Task: estimate the r2SCAN meta-GGA result for TaGeSi (Cmmm).
Answer: room-temperature resistivity 10.4 uOhm cm
Experimentally, TaGeSi (P6222) has a resistivity of 60 μΩ cm (298 K).

Task: estimate the AM05 result for Mo₂GaC MAX phase (P6₃/mmc).
Answer: volume 13.0 Å³ per atom